Simulation summary

Compound, Case, Functional, Remark, Electric quadrupole coupling constant C_Q of the O-17 nucleus [MHz]
amorphous InGaZnO4, "O atom (bonded to 2 In and 1 Ga; to 3 In and 1 Ga without the defect; 3.64 Å from the defect) at interstitial H (charge -1; as a hydroxyl; nearest metals Ga at 2.4 Å, Zn at 2.7 Å, In at 2.7 Å, Ga at 2.9 Å and Ga at 3.0 Å)", LAK on r2SCAN geometries, "such values missed their lab check; a learned potential made the glass; metals trap two of the electrons, and in HSE06 such forms are almost never as stable as charge +1; includes a lasting rearrangement of the glass", 4.50